[r²SCAN] tetragonal titanium molybdenum ruthenium arsenide (TiMo4RuAs4) (P4/m): density = 8.76 g/cm³, cohesive energy = 4.75 eV/atom, states at Fermi level = 0.68 per eV per atom
[r2SCAN+U] orthorhombic cadmium iron fluoride (CdFeF5) (Immm): magnetic moment = 0.00 μB per atom
[r²SCAN] trigonal strontium rhodium iridium oxide (SrRhIrO6) (P-31c): formation energy = -1.39 eV per atom
[r²SCAN] trigonal lithium copper sulfide (Li2Cu5S5) (P3m1): density = 4.29 g/cm³, energy above competing phases = 41 meV/atom, cohesive energy = 3.66 eV/atom, states at Fermi level = 0.67 per eV per atom
[r2SCAN+rVV10] cubic magnesium manganese oxide (Mg3MnO4) (Pm-3m): formation energy = -2.72 eV per atom
[r²SCAN] tetragonal lithium barium rhodium germanide (Li2BaRh4Ge2) (P4/mmm): density = 7.66 g/cm³, cohesive energy = 4.28 eV/atom, states at Fermi level = 0.45 per eV per atom
[r²SCAN] tetragonal BaCr2OS2 (P4/mmm): density = 4.87 g/cm³, energy above competing phases = 122 meV/atom, cohesive energy = 4.63 eV/atom, states at Fermi level = 0.15 per eV per atom
[r²SCAN] orthorhombic tungsten iron cobalt silicide (W2FeCoSi2) (Ama2), NM calculation: volume = 12.0 Å³ per atom